DFT results

r2SCAN+rVV10 gives tetragonal La2YMgO (P4/mmm, no. 123) an EFG tensor eigenvalue V_zz for La of -8.09 ×10²¹ V/m², an EFG asymmetry parameter η at the La site of 0.40, an absolute value of eQV_zz/h at the lanthanum nucleus of 40.3 MHz, a highest pure quadrupole resonance frequency of lanthanum of 8.50 MHz, an EFG tensor eigenvalue V_zz for Y of -10.8 ×10²¹ V/m² and an EFG asymmetry parameter η at the Y site of 0.00.

HSE06 gives tetragonal KNaIn2Cl8 (I-4, no. 82) a computed minimum direct energy gap of 4.80 eV and a computed fundamental gap including spin–orbit effects of 4.78 eV.

r2SCAN gives NaCl-type ytterbium arsenide a bare conduction-electron plasma energy E_p of 3.50 eV, a solar energy absorption of an opaque layer of 55 %, a daylight transmission at 10 nm thickness of 55 % and an avg. Im ε_inter for λ from 800 to 2500 nm of 16.

r2SCAN predicts that hexagonal Th7Ni3 (P63mc, no. 186) has a Bader volume averaged over Th sites of 28.0 Å^3 and a Bader volume averaged over Ni sites of 21.1 Å^3.